Computed values

1T-platinum(IV) selenide (space group No. 164), Na atom occupying a Pt lattice site (Na$_\text{Pt}$), 1 in 18 / r2SCAN+rVV10 / length of lattice vector a 3.755 Å / lattice parameter c 5.088 Å / avg. dopant–NN distance (6 neighbors) 2.753 Å / ΔV/V (per-atom volumes) -1.924 %
In$_4$GaP$_2$As$_3$ (space group No. 1), neutral vacant As site (Va$_\text{As}$) (site 3 of 3), 30-atom cell, from the pure elements / LDA (remark: doubtful: it includes the strain energy of another functional's geometry) / formation energy E$_f$ 2.76 eV